## Fe2Pt3Pd7 [C2/m], on the lattice of Fe2Pt3Ni7
SOGGA results
net magnetic moment: 0.7 μB/atom

## IrCo2Ni2 [P4/n]
r2SCAN results
volume: 12 Å³/atom

## Mn2PdFe9 [P4/mmm]
SevenNet-l3i5 (machine-learned potential) results
elastic constant C44: 108.0 GPa
Poisson's ratio (Hill average): 0.333
longitudinal speed of sound in a polycrystal: 5.348 km/s
transverse speed of sound in a polycrystal: 2.679 km/s
elastic Debye temperature: 392.4 K

## NbMoSe4 [Pmma]
LDA results
remark: doubtful: it includes the strain energy of another functional's geometry
formation energy: -0.8 eV/atom